[r²SCAN+rVV10] Zn2ScTe4(201) surface in No. 12: surface energy = 0.29 J/m2
[PBEsol] Ac2NTe(103) surface in No. 129: surface energy = 0.58 J/m2